DFT results

Formula; Symmetry; Theory; Optical absorption per unit volume of a small spherical particle in water between 400 and 700 nm [μm²/μm³]; Optical absorption per unit volume of a small spherical particle in water between 700 and 1350 nm [μm²/μm³]
tetragonal ordered HfIn0.8Al0.2; P4/mmm, No. 123; r2SCAN; 14; 6.9
tetragonal ordered FeGe0.5Si0.5; P4/mmm, No. 123; r2SCAN; 12; 5.2